Si on Y's site next to a vacancy of O in cubic Y2O3 (Ia-3) (in its lowest form at each charge) was studied in HSE (remark: not checked against measurements), where its (3+/2+) triple donor level above the valence band equals 3.37 eV.
Within PBEsol + non-self-consistent spin-orbit coupling on rescaled r2SCAN geometries, a free-standing 0.37 nm thick (10-10) film of NbSi2 (P6222) (5 atomic layers, both faces Si-terminated and cut 0.66 Å above the next Si layer, 300 K, current along [1-210]) (remark: not checked against measurements) is found to have a ballistic conductance normalised to width of 3.19 G₀/nm, a Sharvin conductance per unit area of 0.671 ×10¹⁵ S/m², a specific ballistic conductance (G/A) divided by its bulk value of 1.86 and a conductivity relative to bulk at the same constant relaxation time of 2.45.